compound; case; functional; remark; result
reaction SiH4* + Cl* → SiH3* + HCl* on Co/Si-terminated CoSi(100) precovered with 8.5 Cl per nm²; A = 1.17 nm²; rev-vdW-DF2; "not checked against measurements; the surface itself rearranges; the layer rearranges into a higher form than its reference, and a lower one may exist"; reaction energy at infinite separation of the adsorbed species -0.22 eV
reaction Cu(C2H5)* + H* → Cu* + C2H6* on Al-terminated θ-CuAl2(001); -; harmonic transition-state theory on RPBE//rev-vdW-DF2; the surface itself rearranges; 300 °C reverse rate constant per site at unit coverages, log10(k/s⁻¹) 2.7